DFT results

- K2BeSnF6 [P1]: r2SCAN meta-GGA electron effective mass in a direction tilted 2 degrees from the a axis 0.92 m_e, electron effective mass at 12° from the normal to the ac plane 1.6 m_e, conduction-band effective mass at 2° from the normal to the (001) plane 18 m_e
- C4H8Cl2NpO3 [C2/c]: r2SCAN+rVV10 effective electron mass in the c direction 4.3 m_e
- Tl3CmS3 [P21/m]: r2SCAN+rVV10 me* along b 0.25 m_e, conduction-band effective mass at 14° from the normal to the (001) plane 0.29 m_e, electron effective mass in a direction tilted 14 degrees from the a axis 0.58 m_e
- MnSrCsBr5 [C2/c]: r2SCAN+U+rVV10 me* along b 0.37 m_e, electron mass in a direction 18° away from the perpendicular to the b–c plane 0.38 m_e, electron effective mass in a direction tilted 18 degrees from the c axis 0.43 m_e
- C9H7ClO2 [P21/c]: r2SCAN+rVV10 electron effective mass in a direction tilted 5 degrees from the c axis 6.8 m_e, me* along b 6.9 m_e, electron mass in a direction 5° away from the perpendicular to the b–c plane 32 m_e
- 3R-tungsten disulfide [R3m]: r2SCAN+rVV10 in-plane electron effective mass m*ab 0.63 m_e, effective electron mass in the c direction 0.54 m_e
- SnInBr2Cl [Imm2]: r2SCAN+rVV10 effective electron mass in the c direction 0.11 m_e, a-axis electron effective mass 0.49 m_e, me* along b 1.9 m_e
- LiGaSe2O8 [C2/m]: r2SCAN meta-GGA me* along b 0.37 m_e, electron effective mass in a direction tilted 15 degrees from the a axis 0.64 m_e, conduction-band effective mass at 15° from the normal to the (001) plane 0.81 m_e
- RbLi2H3 [I4/mmm]: r2SCAN meta-GGA in-plane electron effective mass m*ab 0.51 m_e, effective electron mass in the c direction 0.53 m_e
- PuLa2Na3Se6 [C2/m]: r2SCAN+rVV10 me* along b 9.6 m_e, electron effective mass me* at 9° to [10−1] 30 m_e
- Cs3OF [P21/m]: r2SCAN+rVV10 me* along b 0.45 m_e, electron effective mass in a direction tilted 11 degrees from the a axis 0.46 m_e, conduction-band effective mass at 11° from the normal to the (001) plane 0.59 m_e
- ammonium azide [Pmna]: r2SCAN+rVV10 a-axis electron effective mass 1.1 m_e, effective electron mass in the c direction 1.3 m_e, me* along b 2.0 m_e
- ReSrO4Cl [C2/m]: r2SCAN meta-GGA conduction-band effective mass at 19° from the normal to the (001) plane 2.7 m_e, electron effective mass in a direction tilted 19 degrees from the a axis 3.0 m_e, me* along b 3.5 m_e
- LaCsGeI6 [P312]: r2SCAN+rVV10 in-plane electron effective mass m*ab 1.8 m_e, effective electron mass in the c direction 2.4 m_e
- Na3Nd2TmTe6 [C2/m]: r2SCAN+rVV10 me* along b 0.40 m_e, a-axis electron effective mass 0.41 m_e, electron effective mass perpendicular to the ab plane 0.60 m_e
- ZrCoKS3 [Cmcm]: r2SCAN meta-GGA a-axis electron effective mass 0.39 m_e, me* along b 8.0 m_e, effective electron mass in the c direction 17 m_e
- AgErCaTe3 [P21/m]: r2SCAN+rVV10 electron effective mass in a direction tilted 5 degrees from the a axis 0.22 m_e, me* along b 0.30 m_e, conduction-band effective mass at 5° from the normal to the (001) plane 1.6 m_e
- ZnNaPSe4 [I-4]: r2SCAN+rVV10 in-plane electron effective mass m*ab 2.5 m_e, effective electron mass in the c direction 1.3 m_e
- sodium tetrasulfide [I-42d]: r2SCAN meta-GGA in-plane electron effective mass m*ab 2.0 m_e, effective electron mass in the c direction 3.7 m_e
- zinc orthotellurate [C2/c]: r2SCAN meta-GGA electron effective mass me* at 4° to [10−1] 0.27 m_e, me* along b 0.29 m_e, electron effective mass me* at 29° to [101] 0.30 m_e
- CdCu2I4 [P-42m]: r2SCAN+rVV10 in-plane electron effective mass m*ab 0.25 m_e, effective electron mass in the c direction 0.26 m_e
- BiLa3Te6 [Cmc21]: r2SCAN+rVV10 a-axis electron effective mass 0.40 m_e, me* along b 0.52 m_e, effective electron mass in the c direction 1.0 m_e
- Lu2Ba3O5Se [P4/mmm]: r2SCAN meta-GGA in-plane electron effective mass m*ab 0.74 m_e, effective electron mass in the c direction 0.35 m_e
- C-type InP3O9 [Cc]: r2SCAN meta-GGA electron effective mass in a direction tilted 5 degrees from the a axis 0.56 m_e, me* along b 0.59 m_e, conduction-band effective mass at 5° from the normal to the (001) plane 0.60 m_e
- In2PmCsBr6 [R3]: r2SCAN+rVV10 in-plane electron effective mass m*ab 1.9 m_e, effective electron mass in the c direction 1.7 m_e
- SeAt [P-1]: r2SCAN+rVV10 electron effective mass me* at 7° to [10−1] 0.13 m_e, electron effective mass me* at 29° to [101] 0.88 m_e, electron effective mass at 3° from the normal to the ac plane 8.0 m_e
- Cs2Tl3Br5 [C2/m]: r2SCAN+rVV10 me* along b 0.61 m_e, electron effective mass in a direction tilted 2 degrees from the c axis 0.95 m_e, electron mass in a direction 2° away from the perpendicular to the b–c plane 4.2 m_e
- VPuCl5 [P21/m]: r2SCAN+U+rVV10 me* along b 10 m_e
- BiRaKTeO6 [P4/nmm]: r2SCAN meta-GGA in-plane electron effective mass m*ab 0.34 m_e, effective electron mass in the c direction 0.33 m_e
- CeK3P2 [Ibam]: r2SCAN+rVV10 effective electron mass in the c direction 0.60 m_e, a-axis electron effective mass 0.88 m_e, me* along b 1.0 m_e
- PdLaKO3 [C2/m]: r2SCAN meta-GGA me* along b 0.18 m_e, a-axis electron effective mass 2.8 m_e
- TbDyAg2S4 [Cmm2]: r2SCAN meta-GGA effective electron mass in the c direction 0.41 m_e, a-axis electron effective mass 0.52 m_e, me* along b 0.67 m_e